Zr2Hf2CN3 (P-3m1), neutral N on the C site, supercell size: 32 atoms, reference: pure elements; DFT-PBEsol; energy of formation -2.32 eV
MoNbN2 (P3m1); DFT (LDA); D(E) averaged from about 0.4 eV below to about 0.4 eV above E_F 0.334 states/eV per atom
Nb(1 1 0) surface, 18.5-Å-thick slab; DFT-PBEsol; D(E) averaged from about 0.2 eV below to about 0.2 eV above E_F 1.353 states/eV per atom
ordered Sc0.5In0.5N (R-3m), neutral vacant N site, simulation box of 28 atoms; DFT-PBE (remark: doubtful); net spin magnetization integrated over the cell 0.317 μ_B; largest local magnetic moment (spin contribution) 0.020 μ_B
monoclinic TaS3 (P21/m), Se substituting for S (site 6 of 9), 1 in 36; PBE+D3(BJ); lattice parameter a 9.441 angstrom; b lattice parameter 3.334 angstrom; c 14.48 angstrom; average distance from the dopant site to its 4 nearest neighbors 2.657 angstrom; change in average atomic volume 0.594 %
HfNCl (R-3m), two-dimensional structure, 1-layer slab; vdW-DF-C09; CBM depth below vacuum 4.52 eV
AlCoRhTi(1 1 0) surface (P4mm), 4.2-Å-thick slab; DFT-r2SCAN (remark: doubtful: it includes the strain energy of another functional's geometry); surface energy γ 1.90 J m-2
TiSiC2 (P63mc), P substituting for C (next to 1 Si and 3 Ti), 1 in 16; PBE0 (remark: doubtful); theoretical largest E_g near the Fermi energy 1.398 eV
CsCl-type RuSi (Pm-3m), (110) surface, 10.4 Å film; DFT-PBE; D(E) averaged from about 0.2 eV below to about 0.2 eV above E_F 0.358 states/eV per atom
delta-MoN (P6_3mc), S at the N position (site 2 of 2), 1 of 16 replaced; DFT-PBEsol; lattice parameter a 5.731 angstrom; c 5.686 angstrom; average distance from the dopant site to its 6 nearest neighbors 2.352 angstrom; change in average atomic volume 2.737 %
ordered In0.5Al1.5O3 (R3), Ga at the Al position (site 1 of 3), 1 of 12 replaced; HSEsol; theoretical largest E_g near the Fermi energy 4.977 eV; theoretical E_gap (HOMO-LUMO) 4.977 eV
Hf4C3N(11-20) surface (R-3m), 6.6-Å-thick slab; DFT-r2SCAN; WF 3.16 eV
B19′ TiNi, neutral vacant Ni site, 24-atom supercell at -1.5% equibiaxial strain parallel to (010), Ti-rich growth conditions; DFT-r2SCAN (remark: doubtful: it includes the strain energy of another functional's geometry); energy of formation 1.39 eV
rutile SnO2 (P4_2/mnm), neutral interstitial H, 24-atom cell, Sn-rich growth conditions; DFT-PBEsol; energy of formation 0.47 eV
C54 TiSi2(1 0 0) surface, 3.6-Å-thick slab; PET-OMAD-S (machine-learned potential); surface energy γ 2.15 J m-2
Al3PAs2 (Imm2), neutral vacant As site, simulation box of 30 atoms; DFT-PBEsol (remark: doubtful); net spin magnetization integrated over the cell 0.998 μ_B